Relaxed structures from a DFT study of Sc on Si's site at the Si core of the basal 90° Shockley partial in SiC (P63mc)

They can include metastable forms and reference structures, such as a clean host or a free molecule. Learned potentials proposed many of the starting structures, and made any amorphous part.

The defect in the dipole's cell (C448ScSi447, charge +1), relaxed in r2SCAN:
896
Lattice="19.5527 -20.1928 -1.5565 17.7566 20.1928 1.5522 0 0 12.3107" pbc="T T T"
C 8.889 -5.501 -0.065
C 17.579 -17.966 -0.009
Si 19.374 -17.34 -0.006
C 19.452 -15.449 -0.009
Si 15.938 -14.791 -0.007
Si 21.244 -14.823 -0.01
C 15.967 -12.905 -0.011
C 21.281 -12.922 -0.013
Si 14.204 -12.271 -0.012
Si 19.512 -12.286 -0.012
Si 24.852 -12.312 -0.02
C 14.203 -10.4 -0.014
C 19.519 -10.396 -0.012
C 24.864 -10.401 -0.015
Si 12.428 -9.786 -0.016
Si 17.742 -9.764 -0.012
Si 23.082 -9.758 -0.013
Si 28.432 -9.768 -0.016
C 12.411 -7.914 -0.021
C 17.72 -7.873 -0.012
C 23.075 -7.847 -0.011
C 28.442 -7.838 -0.009
Si 8.882 -7.349 -0.037
Si 14.171 -7.28 -0.014
Si 19.49 -7.24 -0.011
Si 24.856 -7.204 -0.009
Si 30.235 -7.22 -0.012
C 14.13 -5.404 -0.011
C 19.437 -5.351 -0.01
C 24.829 -5.293 -0.005
C 30.265 -5.301 -0.012
Si 10.644 -4.885 -0.021
Si 5.409 -4.811 -0.022
Si 15.875 -4.747 -0.009
Si 21.202 -4.706 -0.012
Si 32.088 -4.71 -0.004
Si 26.619 -4.638 0.035
C 10.653 -3.055 -0.01
C 5.49 -2.925 -0.019
C 15.774 -2.857 -0.002
C 21.088 -2.811 -0.017
C 32.176 -2.801 -0.003
Si 13.989 -2.253 0.001
Si 3.791 -2.238 0.012
Si 19.267 -2.198 -0.01
Si 30.39 -2.165 0
Si 24.653 -2.113 0.01
C 13.785 -0.366 0.025
C 19.057 -0.313 -0.009
C 30.721 -0.267 0.034
C 36.005 -0.305 -0.002
Si 32.581 0.37 0.028
C 26.57 -2.717 0.101
C 4.054 -0.346 0.073
Si 5.933 0.243 0.124
Si 11.991 0.228 0.07
Si 27.184 0.536 0.403
Si 9.406 0.204 1.201
C 8.071 -3.026 1.362
Si 25.07 0.541 1.422
C 8.967 2.095 1.413
C 20.232 -17.98 1.536
C 22.118 -15.466 1.53
C 16.805 -15.432 1.529
Si 23.92 -14.852 1.522
Si 18.585 -14.806 1.529
C 13.323 -12.88 1.527
C 18.621 -12.912 1.527
C 23.952 -12.941 1.521
Si 16.856 -12.278 1.527
Si 22.178 -12.296 1.525
C 11.548 -10.407 1.523
C 16.858 -10.397 1.525
C 22.189 -10.396 1.526
C 27.538 -10.413 1.523
Si 9.771 -9.801 1.52
Si 15.083 -9.773 1.525
Si 20.408 -9.761 1.527
Si 25.759 -9.759 1.525
C 9.764 -7.938 1.509
C 15.063 -7.892 1.524
C 20.39 -7.862 1.528
C 25.761 -7.837 1.529
Si 11.529 -7.321 1.524
Si 16.824 -7.255 1.527
Si 22.166 -7.227 1.528
Si 27.549 -7.2 1.536
C 6.256 -5.454 1.515
C 11.509 -5.462 1.527
C 16.773 -5.371 1.529
C 22.119 -5.332 1.529
C 27.56 -5.282 1.549
Si 8.029 -4.875 1.456
Si 13.242 -4.785 1.528
Si 18.527 -4.725 1.529
Si 23.891 -4.678 1.529
Si 29.384 -4.675 1.542
C 2.889 -2.871 1.542
C 13.168 -2.895 1.54
C 18.414 -2.832 1.53
C 23.775 -2.783 1.526
C 29.46 -2.772 1.55
Si 6.372 -2.357 1.526
Si 11.396 -2.31 1.525
Si 16.611 -2.216 1.538
Si 21.937 -2.174 1.526
Si 33.129 -2.192 1.544
C 21.691 -0.292 1.518
C 33.392 -0.294 1.538
Si 19.892 0.329 1.532
Si 35.188 0.336 1.542
C 14.382 2.177 1.548
C 19.723 2.221 1.536
C 24.902 2.394 1.548
Si 5.182 2.796 1.545
Si 10.753 2.756 1.515
Si 16.153 2.821 1.543
Si 21.464 2.868 1.533
C 5.247 4.696 1.536
C 10.687 4.658 1.53
C 16.067 4.711 1.54
C 21.392 4.752 1.539
C 31.918 4.779 1.545
Si 7.056 5.306 1.508
Si 12.469 5.313 1.538
Si 17.836 5.355 1.539
Si 23.14 5.41 1.543
Si 28.416 5.464 1.547
C 7.076 7.227 1.527
C 12.443 7.224 1.54
C 17.797 7.25 1.54
C 23.115 7.288 1.541
C 28.423 7.325 1.539
Si 10.654 7.849 1.538
Si 16.012 7.867 1.541
Si 21.338 7.89 1.54
Si 26.646 7.924 1.543
C 10.657 9.768 1.543
C 16.006 9.763 1.543
C 21.327 9.768 1.54
C 26.643 9.782 1.535
Si 14.229 10.397 1.544
Si 19.556 10.396 1.542
Si 24.865 10.388 1.537
C 14.251 12.306 1.548
C 19.571 12.288 1.545
C 24.865 12.254 1.533
Si 16.041 12.925 1.548
Si 21.347 12.9 1.541
C 21.389 14.782 1.543
Si 27.66 -2.106 1.607
C 11.155 -0.421 1.591
C 1.344 -0.317 1.553
C 16.394 -0.331 1.555
Si 3.154 0.303 1.569
Si 14.571 0.284 1.581
Si 29.938 0.395 1.581
C 3.351 2.194 1.552
C 30.085 2.284 1.563
Si 31.856 2.9 1.558
Si 26.647 3.002 1.594
C 26.658 4.855 1.567
C 16.096 14.822 1.551
Si 17.893 15.447 1.551
C 18.004 17.346 1.557
Si 16.258 17.989 1.558
C 28.18 -0.248 1.744
C 6.744 -0.522 1.759
C 8.276 -0.526 2.471
Si 8.808 -2.356 2.905
Si 8.882 -7.336 3.043
C 8.878 -5.477 3.018
Si 10.618 -4.829 3.048
Si 24.671 -2.12 3.037
C 30.834 -0.253 3.045
C 24.372 -0.24 2.991
Si 22.535 0.36 3.041
Si 7.941 2.718 2.971
C 7.952 4.64 3.026
C 17.577 -17.965 3.07
Si 19.37 -17.339 3.072
C 19.451 -15.448 3.068
Si 15.949 -14.778 3.067
Si 21.241 -14.822 3.067
C 15.975 -12.896 3.066
C 21.28 -12.921 3.065
Si 14.207 -12.272 3.066
Si 19.511 -12.286 3.066
Si 24.854 -12.314 3.058
C 14.205 -10.402 3.065
C 19.518 -10.396 3.066
C 24.865 -10.402 3.063
Si 12.43 -9.79 3.061
Si 17.741 -9.765 3.066
Si 23.083 -9.758 3.065
Si 28.432 -9.768 3.065
C 12.418 -7.924 3.057
C 17.719 -7.874 3.066
C 23.075 -7.847 3.067
C 28.443 -7.84 3.075
Si 14.173 -7.281 3.061
Si 19.488 -7.241 3.067
Si 24.857 -7.204 3.067
Si 30.235 -7.217 3.079
C 14.133 -5.405 3.062
C 19.435 -5.352 3.068
C 24.83 -5.292 3.066
C 30.265 -5.296 3.091
Si 5.409 -4.817 3.065
Si 15.875 -4.745 3.069
Si 21.198 -4.708 3.067
Si 32.09 -4.708 3.081
Si 26.619 -4.63 3.072
C 5.495 -2.939 3.073
C 10.575 -2.935 3.055
C 15.772 -2.852 3.076
C 21.08 -2.815 3.066
C 32.187 -2.807 3.088
C 26.569 -2.695 3.068
Si 3.785 -2.248 3.082
Si 13.98 -2.247 3.084
Si 19.263 -2.198 3.07
Si 30.416 -2.122 3.086
C 13.701 -0.366 3.138
C 3.969 -0.349 3.113
C 19.048 -0.314 3.068
C 36.017 -0.305 3.086
Si 5.765 0.24 3.148
Si 0.515 0.321 3.099
Si 17.248 0.311 3.083
Si 32.576 0.36 3.077
C 6.066 2.131 3.068
C 11.662 2.119 3.085
C 17.069 2.204 3.079
C 22.345 2.249 3.075
C 32.713 2.253 3.081
C 27.524 2.381 3.133
Si 2.489 2.831 3.095
Si 13.453 2.781 3.088
Si 18.823 2.843 3.075
Si 24.056 2.939 3.092
Si 34.489 2.874 3.082
Si 29.269 3.005 3.095
C 13.377 4.679 3.079
C 18.739 4.73 3.077
C 24.023 4.809 3.092
C 29.297 4.854 3.079
Si 9.758 5.276 3.065
Si 15.156 5.333 3.08
Si 20.496 5.375 3.077
Si 31.066 5.442 3.083
Si 25.772 5.458 3.096
C 9.757 7.205 3.075
C 15.121 7.237 3.081
C 20.461 7.264 3.078
C 25.765 7.321 3.084
Si 7.977 7.859 3.069
Si 13.333 7.856 3.081
Si 18.681 7.878 3.079
Si 23.988 7.911 3.08
Si 29.307 7.925 3.079
C 13.332 9.763 3.084
C 18.671 9.765 3.081
C 23.981 9.775 3.076
Si 11.553 10.411 3.083
Si 16.898 10.396 3.082
Si 22.208 10.394 3.079
C 11.57 12.336 3.089
C 16.918 12.296 3.085
C 22.215 12.273 3.079
Si 13.368 12.941 3.088
Si 18.7 12.916 3.085
Si 23.989 12.871 3.072
C 13.415 14.844 3.092
C 18.753 14.807 3.088
Si 20.54 15.427 3.085
Si 15.227 15.458 3.092
C 15.335 17.359 3.096
Si 18.914 17.977 3.097
Si 11.821 0.219 3.186
Si 27.864 0.569 3.432
Si 8.339 0.213 4.293
C 8.057 -3.005 4.495
Si 29.969 0.539 4.482
C 8.795 2.081 4.503
C 20.225 -17.979 4.612
Si 22.037 -17.359 4.614
C 22.115 -15.465 4.605
C 16.803 -15.434 4.607
Si 23.918 -14.85 4.598
Si 18.584 -14.807 4.608
C 13.321 -12.886 4.605
C 18.621 -12.913 4.606
C 23.951 -12.94 4.597
Si 16.856 -12.278 4.606
Si 22.177 -12.296 4.602
C 11.548 -10.406 4.6
C 16.858 -10.397 4.606
C 22.189 -10.396 4.604
C 27.537 -10.414 4.6
Si 9.771 -9.803 4.595
Si 15.083 -9.771 4.603
Si 20.408 -9.761 4.605
Si 25.759 -9.758 4.602
C 9.765 -7.941 4.582
C 15.062 -7.889 4.602
C 20.392 -7.861 4.606
C 25.76 -7.834 4.606
Si 11.528 -7.319 4.587
Si 16.823 -7.254 4.605
Si 22.168 -7.224 4.605
Si 27.544 -7.189 4.611
C 6.256 -5.46 4.597
C 11.507 -5.456 4.58
C 16.772 -5.37 4.607
C 22.124 -5.326 4.606
C 27.535 -5.254 4.62
Si 8.02 -4.866 4.555
Si 13.248 -4.796 4.602
Si 18.526 -4.725 4.608
Si 23.9 -4.672 4.603
Si 29.336 -4.614 4.613
C 2.89 -2.865 4.624
C 13.182 -2.917 4.611
C 18.413 -2.833 4.611
C 23.805 -2.768 4.593
C 29.335 -2.63 4.612
Si 11.416 -2.363 4.625
Si 6.377 -2.298 4.609
Si 16.612 -2.216 4.615
Si 21.946 -2.172 4.599
Si 33.138 -2.184 4.616
C 16.408 -0.331 4.622
C 21.691 -0.292 4.579
C 33.387 -0.289 4.615
Si 14.597 0.286 4.639
Si 19.89 0.329 4.601
Si 35.174 0.337 4.622
Si 25.084 0.393 4.571
C 3.365 2.188 4.638
C 14.398 2.18 4.622
C 19.716 2.221 4.613
C 24.946 2.292 4.617
C 30.142 2.391 4.617
Si 10.683 2.683 4.598
Si 5.202 2.782 4.629
Si 16.161 2.823 4.619
Si 21.456 2.867 4.612
Si 31.891 2.941 4.618
Si 26.652 2.991 4.649
C 10.654 4.617 4.61
C 5.253 4.686 4.616
C 16.071 4.713 4.618
C 21.389 4.753 4.616
C 26.653 4.847 4.632
C 31.939 4.81 4.618
Si 7.063 5.292 4.588
Si 12.452 5.293 4.615
Si 17.839 5.356 4.617
Si 23.132 5.423 4.62
Si 28.415 5.458 4.624
C 7.078 7.219 4.604
C 12.435 7.213 4.618
C 17.799 7.251 4.618
C 23.11 7.296 4.618
C 28.422 7.323 4.619
Si 10.652 7.849 4.615
Si 16.013 7.868 4.619
Si 21.335 7.893 4.618
Si 26.646 7.926 4.619
C 10.657 9.767 4.62
C 16.007 9.763 4.621
C 21.325 9.77 4.618
C 26.642 9.782 4.611
Si 14.23 10.398 4.622
Si 19.555 10.397 4.62
Si 24.866 10.39 4.614
C 14.252 12.306 4.626
C 19.569 12.287 4.623
C 24.866 12.259 4.61
Si 16.042 12.925 4.626
Si 21.345 12.899 4.62
C 16.098 14.821 4.629
C 21.387 14.78 4.622
Si 17.895 15.447 4.629
C 18.008 17.346 4.636
Si 16.262 17.989 4.637
Si 27.363 -2.062 4.657
C 6.593 -0.402 4.689
C 1.356 -0.318 4.651
C 26.84 -0.23 4.721
Si 3.18 0.298 4.672
C 11.025 -0.534 4.835
C 9.483 -0.554 5.512
Si 8.975 -2.385 5.969
C 17.567 -17.966 6.149
C 19.449 -15.45 6.147
Si 15.936 -14.792 6.141
Si 21.242 -14.823 6.146
C 15.967 -12.905 6.143
C 21.28 -12.922 6.143
Si 14.205 -12.269 6.141
Si 19.511 -12.287 6.144
Si 24.852 -12.312 6.136
C 14.203 -10.399 6.141
C 19.519 -10.396 6.144
C 24.864 -10.401 6.141
Si 12.427 -9.786 6.139
Si 17.741 -9.764 6.144
Si 23.082 -9.758 6.143
Si 28.432 -9.767 6.14
C 12.411 -7.914 6.134
C 17.72 -7.873 6.144
C 23.074 -7.848 6.144
C 28.441 -7.837 6.146
Si 8.882 -7.35 6.118
Si 14.171 -7.28 6.141
Si 19.489 -7.24 6.145
Si 24.854 -7.204 6.145
Si 30.234 -7.216 6.139
C 8.889 -5.502 6.091
C 14.13 -5.404 6.145
C 19.437 -5.351 6.146
C 24.825 -5.294 6.149
C 30.262 -5.297 6.136
Si 10.644 -4.885 6.135
Si 5.409 -4.811 6.134
Si 15.875 -4.747 6.147
Si 21.202 -4.706 6.145
Si 32.082 -4.701 6.146
C 10.653 -3.055 6.145
C 5.49 -2.925 6.137
C 21.088 -2.81 6.143
C 32.168 -2.794 6.141
Si 19.267 -2.197 6.148
Si 30.381 -2.123 6.13
C 24.24 -0.26 6.099
C 30.718 -0.232 6.055
Si 22.491 0.353 6.128
Si 32.524 0.373 6.115
C 11.689 2.12 6.141
C 22.342 2.248 6.145
Si 7.953 2.722 6.091
Si 24.057 2.942 6.142
Si 29.25 2.964 6.149
C 7.956 4.643 6.126
C 24.022 4.81 6.148
Si 9.758 5.28 6.144
Si 7.977 7.859 6.147
Si 19.369 -17.341 6.151
Si 26.611 -4.634 6.173
C 15.775 -2.857 6.154
C 26.548 -2.71 6.215
Si 13.989 -2.253 6.157
Si 3.791 -2.238 6.168
Si 24.636 -2.119 6.158
C 13.786 -0.366 6.181
C 4.054 -0.346 6.23
C 19.059 -0.312 6.153
C 35.997 -0.305 6.168
Si 11.992 0.228 6.225
Si 0.497 0.323 6.178
Si 17.243 0.311 6.165
C 6.097 2.14 6.185
C 17.068 2.203 6.161
C 32.702 2.256 6.155
C 27.501 2.376 6.187
Si 13.465 2.793 6.152
Si 18.824 2.841 6.157
Si 34.484 2.873 6.158
C 13.381 4.686 6.155
C 18.739 4.729 6.157
C 29.289 4.829 6.162
Si 15.159 5.336 6.155
Si 20.498 5.374 6.157
Si 31.058 5.433 6.155
Si 25.771 5.464 6.162
C 9.757 7.207 6.152
C 15.123 7.238 6.157
C 20.461 7.263 6.157
C 25.764 7.326 6.156
Si 13.334 7.855 6.156
Si 18.681 7.878 6.158
Si 23.988 7.912 6.157
Si 29.307 7.927 6.156
C 13.334 9.761 6.159
C 18.671 9.765 6.159
C 23.98 9.777 6.154
Si 11.555 10.407 6.16
Si 16.898 10.396 6.161
Si 22.208 10.394 6.156
C 11.576 12.325 6.165
C 16.918 12.296 6.165
C 22.215 12.273 6.157
Si 13.37 12.94 6.166
Si 18.7 12.917 6.163
Si 23.99 12.868 6.151
C 13.42 14.842 6.171
C 18.753 14.809 6.167
Si 20.54 15.43 6.165
Si 15.228 15.459 6.17
C 15.34 17.359 6.174
Si 18.914 17.978 6.18
Si 5.933 0.243 6.28
Si 27.162 0.552 6.406
Si 9.406 0.204 7.356
C 8.072 -3.026 7.517
C 28.217 -0.345 7.528
Si 25.096 0.546 7.549
Si 8.029 -4.875 7.611
Si 29.92 0.398 7.56
C 8.967 2.095 7.568
C 20.226 -17.981 7.692
C 22.116 -15.467 7.686
C 16.796 -15.434 7.684
Si 23.919 -14.852 7.678
Si 18.582 -14.806 7.684
C 13.326 -12.879 7.682
C 18.619 -12.913 7.683
C 23.951 -12.941 7.677
Si 16.853 -12.281 7.681
Si 22.177 -12.296 7.681
C 11.548 -10.407 7.679
C 16.857 -10.399 7.682
C 22.189 -10.396 7.682
C 27.538 -10.413 7.678
Si 9.77 -9.803 7.676
Si 15.083 -9.773 7.681
Si 20.408 -9.761 7.683
Si 25.759 -9.758 7.68
C 9.764 -7.94 7.664
C 15.062 -7.892 7.679
C 20.391 -7.862 7.684
C 25.761 -7.835 7.683
Si 11.529 -7.322 7.679
Si 16.824 -7.255 7.683
Si 22.167 -7.226 7.683
Si 27.547 -7.196 7.689
C 6.256 -5.454 7.671
C 11.509 -5.462 7.683
C 16.773 -5.371 7.685
C 22.121 -5.33 7.685
C 27.556 -5.272 7.697
Si 13.242 -4.785 7.683
Si 18.527 -4.725 7.685
Si 23.894 -4.676 7.687
Si 29.385 -4.68 7.691
C 2.887 -2.87 7.699
C 13.168 -2.896 7.695
C 18.414 -2.833 7.688
C 23.782 -2.779 7.689
C 29.462 -2.787 7.692
Si 6.373 -2.357 7.682
Si 11.396 -2.31 7.68
Si 16.611 -2.216 7.695
Si 21.942 -2.174 7.687
Si 33.104 -2.189 7.689
Si 27.662 -2.116 7.678
C 11.155 -0.421 7.747
C 1.342 -0.318 7.712
C 16.394 -0.331 7.712
C 21.706 -0.291 7.688
C 33.313 -0.285 7.686
Si 3.153 0.302 7.726
Si 14.571 0.284 7.737
Si 19.899 0.329 7.696
Si 35.152 0.339 7.699
C 3.35 2.193 7.709
C 14.382 2.177 7.704
C 19.726 2.221 7.694
C 30.069 2.282 7.689
C 24.909 2.394 7.689
Si 5.182 2.796 7.701
Si 10.753 2.756 7.67
Si 16.154 2.821 7.699
Si 21.469 2.867 7.691
Si 31.849 2.901 7.684
Si 26.65 3.025 7.722
C 5.246 4.696 7.691
C 10.687 4.658 7.686
C 16.067 4.711 7.696
C 21.395 4.751 7.696
C 31.915 4.779 7.695
C 26.652 4.877 7.699
Si 7.055 5.306 7.664
Si 12.469 5.313 7.694
Si 17.837 5.355 7.695
Si 23.144 5.408 7.699
Si 28.414 5.47 7.693
C 7.075 7.227 7.682
C 12.443 7.224 7.696
C 17.797 7.25 7.696
C 23.117 7.287 7.697
C 28.425 7.329 7.695
Si 10.653 7.849 7.693
Si 16.012 7.867 7.697
Si 21.339 7.889 7.696
Si 26.645 7.923 7.697
C 10.657 9.768 7.698
C 16.006 9.763 7.699
C 21.327 9.767 7.696
C 26.642 9.782 7.69
Si 14.229 10.397 7.7
Si 19.557 10.396 7.698
Si 24.865 10.388 7.692
C 14.251 12.306 7.705
C 19.571 12.287 7.701
C 24.865 12.254 7.689
Si 16.04 12.926 7.705
Si 21.347 12.9 7.697
C 16.095 14.823 7.709
C 21.389 14.782 7.699
Si 17.892 15.448 7.708
C 18.002 17.346 7.716
Si 16.254 17.99 7.714
C 6.745 -0.522 7.914
C 8.277 -0.526 8.627
Si 8.809 -2.356 9.06
Si 7.942 2.718 9.127
C 17.564 -17.965 9.224
Si 19.367 -17.339 9.227
C 19.447 -15.449 9.224
Si 15.945 -14.783 9.225
Si 21.24 -14.822 9.222
C 15.97 -12.902 9.223
C 21.279 -12.921 9.22
Si 14.205 -12.272 9.223
Si 19.509 -12.287 9.222
Si 24.854 -12.314 9.213
C 14.205 -10.403 9.221
C 19.518 -10.396 9.222
C 24.865 -10.402 9.219
Si 12.43 -9.791 9.217
Si 17.741 -9.766 9.221
Si 23.084 -9.757 9.22
Si 28.431 -9.767 9.219
C 12.418 -7.924 9.213
C 17.719 -7.874 9.222
C 23.077 -7.845 9.222
C 28.441 -7.837 9.228
Si 8.882 -7.337 9.198
Si 14.173 -7.281 9.217
Si 19.489 -7.241 9.222
Si 24.86 -7.2 9.222
Si 30.234 -7.22 9.234
C 8.878 -5.478 9.174
C 14.133 -5.406 9.218
C 19.436 -5.352 9.224
C 24.837 -5.286 9.222
C 30.261 -5.302 9.246
Si 5.409 -4.817 9.22
Si 10.618 -4.829 9.203
Si 15.874 -4.745 9.224
Si 21.201 -4.708 9.223
Si 32.08 -4.706 9.234
Si 26.628 -4.619 9.226
C 5.495 -2.939 9.228
C 10.575 -2.936 9.21
C 15.771 -2.853 9.231
C 21.084 -2.815 9.224
C 32.162 -2.79 9.242
C 26.594 -2.667 9.22
Si 3.786 -2.248 9.237
Si 13.98 -2.247 9.239
Si 19.266 -2.199 9.227
Si 30.368 -2.17 9.247
Si 24.697 -2.115 9.195
C 19.052 -0.315 9.226
C 35.995 -0.304 9.238
C 24.454 -0.229 9.159
C 30.604 -0.244 9.228
Si 17.25 0.311 9.239
Si 22.573 0.366 9.206
Si 32.542 0.388 9.225
C 6.067 2.131 9.223
C 11.662 2.119 9.241
C 17.072 2.204 9.235
C 22.359 2.249 9.231
C 32.683 2.261 9.236
C 27.501 2.482 9.248
Si 13.453 2.781 9.244
Si 18.826 2.844 9.231
Si 24.074 2.932 9.248
Si 34.483 2.877 9.235
Si 29.241 3.022 9.204
C 7.953 4.64 9.181
C 13.376 4.68 9.235
C 18.74 4.731 9.233
C 24.031 4.804 9.248
C 29.306 4.859 9.236
Si 9.758 5.276 9.22
Si 15.156 5.333 9.236
Si 20.499 5.375 9.233
Si 31.067 5.447 9.231
C 9.756 7.205 9.23
C 15.121 7.237 9.236
C 20.462 7.264 9.234
C 25.768 7.318 9.241
Si 7.976 7.859 9.225
Si 13.332 7.856 9.237
Si 18.682 7.878 9.235
Si 23.991 7.909 9.236
Si 29.308 7.925 9.235
C 13.331 9.764 9.239
C 18.671 9.765 9.236
C 23.982 9.774 9.232
Si 11.553 10.412 9.237
Si 16.898 10.397 9.238
Si 22.209 10.393 9.234
C 11.568 12.338 9.242
C 16.918 12.297 9.242
C 22.216 12.273 9.235
Si 13.365 12.944 9.243
Si 18.7 12.917 9.24
Si 23.99 12.871 9.228
C 18.753 14.808 9.244
C 13.409 14.85 9.247
Si 20.54 15.427 9.241
Si 15.22 15.463 9.247
C 13.7 -0.366 9.293
C 3.971 -0.35 9.268
Si 5.767 0.24 9.303
Si 11.821 0.219 9.341
Si 0.506 0.321 9.253
Si 2.487 2.831 9.25
Si 25.78 5.453 9.252
C 15.318 17.368 9.251
Si 18.912 17.978 9.254
Sc 28.036 0.473 9.444
Si 8.34 0.213 10.448
C 9.765 -7.942 10.737
Si 11.528 -7.319 10.743
C 11.507 -5.456 10.736
Si 8.021 -4.866 10.71
C 8.057 -3.006 10.65
C 21.709 -0.292 10.732
C 8.795 2.081 10.658
Si 7.063 5.292 10.743
C 20.226 -17.979 10.764
Si 22.038 -17.359 10.767
C 22.116 -15.465 10.759
C 16.799 -15.435 10.764
Si 18.584 -14.807 10.764
Si 23.918 -14.85 10.752
C 13.319 -12.89 10.762
C 18.62 -12.913 10.761
C 23.951 -12.94 10.752
Si 16.854 -12.28 10.763
Si 22.177 -12.295 10.757
C 11.549 -10.408 10.756
C 16.857 -10.399 10.76
C 22.19 -10.395 10.759
C 27.537 -10.414 10.755
Si 9.771 -9.803 10.75
Si 15.083 -9.772 10.759
Si 20.409 -9.76 10.76
Si 25.759 -9.758 10.758
C 15.062 -7.89 10.758
C 20.393 -7.86 10.761
C 25.76 -7.834 10.762
Si 16.823 -7.255 10.76
Si 22.171 -7.223 10.761
Si 27.542 -7.189 10.767
C 6.257 -5.46 10.752
C 16.772 -5.371 10.762
C 22.129 -5.324 10.761
C 27.534 -5.252 10.78
Si 13.248 -4.796 10.757
Si 18.526 -4.726 10.763
Si 23.907 -4.668 10.76
Si 29.337 -4.632 10.777
C 2.89 -2.865 10.778
C 13.182 -2.917 10.767
C 18.412 -2.834 10.765
C 23.821 -2.762 10.75
C 29.343 -2.658 10.788
Si 11.415 -2.363 10.78
Si 6.377 -2.298 10.764
Si 16.612 -2.217 10.77
Si 21.957 -2.172 10.755
Si 33.123 -2.191 10.773
C 6.593 -0.402 10.844
C 1.357 -0.318 10.799
C 16.406 -0.331 10.776
C 33.337 -0.283 10.768
Si 3.181 0.298 10.824
Si 14.596 0.286 10.794
Si 19.899 0.329 10.754
Si 35.164 0.339 10.774
Si 25.183 0.397 10.761
Si 30.314 0.556 10.834
C 3.365 2.188 10.791
C 14.398 2.18 10.777
C 19.723 2.221 10.768
C 24.96 2.292 10.782
C 30.078 2.343 10.778
Si 10.683 2.683 10.754
Si 5.202 2.782 10.784
Si 16.161 2.824 10.774
Si 21.464 2.867 10.767
Si 31.889 2.945 10.778
Si 26.665 2.978 10.803
C 10.654 4.618 10.765
C 5.253 4.686 10.771
C 16.071 4.713 10.773
C 21.393 4.753 10.771
C 26.657 4.845 10.802
C 31.921 4.801 10.777
Si 12.451 5.293 10.771
Si 17.839 5.356 10.772
Si 23.139 5.42 10.775
Si 28.415 5.453 10.785
C 7.078 7.219 10.759
C 12.434 7.213 10.773
C 17.798 7.251 10.773
C 23.113 7.294 10.774
C 28.425 7.318 10.776
Si 10.651 7.85 10.77
Si 16.013 7.868 10.774
Si 21.337 7.892 10.773
Si 26.647 7.92 10.777
C 10.657 9.769 10.775
C 16.006 9.764 10.776
C 21.326 9.769 10.773
C 26.643 9.778 10.768
Si 14.229 10.399 10.777
Si 19.556 10.396 10.775
Si 24.867 10.388 10.769
C 14.251 12.308 10.78
C 19.57 12.287 10.778
C 24.866 12.258 10.766
Si 16.04 12.927 10.78
Si 21.346 12.899 10.775
C 16.094 14.825 10.783
C 21.388 14.78 10.777
Si 17.892 15.449 10.784
C 18 17.349 10.791
Si 16.252 17.991 10.789
Si 27.378 -2.077 10.851
C 11.025 -0.534 10.99
C 26.945 -0.267 11.067
C 9.483 -0.554 11.668
Si 8.975 -2.385 12.125
Si 7.953 2.722 12.246
C 24.264 -0.251 12.255
Si 0.502 0.323 12.325
Si 17.242 0.311 12.317
Si 22.505 0.356 12.28
C 6.098 2.14 12.34
C 11.688 2.12 12.296
C 17.068 2.203 12.314
C 22.347 2.249 12.302
C 32.691 2.255 12.317
Si 13.465 2.793 12.307
Si 18.824 2.841 12.309
Si 24.064 2.94 12.301
Si 34.488 2.875 12.32
C 7.956 4.643 12.281
C 13.381 4.686 12.31
C 18.74 4.729 12.311
C 24.025 4.808 12.308
C 29.289 4.816 12.322
Si 9.758 5.28 12.299
Si 15.159 5.336 12.31
Si 20.498 5.374 12.31
Si 31.054 5.43 12.323
Si 25.776 5.453 12.329
C 9.757 7.208 12.307
C 15.123 7.238 12.312
C 20.461 7.263 12.312
C 25.766 7.318 12.318
Si 7.977 7.859 12.302
Si 13.334 7.855 12.311
Si 18.681 7.878 12.313
Si 23.989 7.909 12.313
Si 29.307 7.926 12.312
C 13.333 9.761 12.314
C 18.671 9.765 12.314
C 23.982 9.774 12.309
Si 11.555 10.406 12.315
Si 16.898 10.397 12.315
Si 22.209 10.393 12.312
C 11.575 12.325 12.321
C 16.918 12.297 12.318
C 22.216 12.272 12.312
Si 13.369 12.94 12.32
Si 18.7 12.917 12.317
Si 23.99 12.868 12.307
C 13.417 14.845 12.324
C 18.753 14.809 12.321
Si 20.54 15.43 12.319
Si 15.225 15.46 12.324
C 15.329 17.365 12.329
Si 18.914 17.978 12.332
C 27.499 2.361 12.38
Si 29.234 2.952 12.363
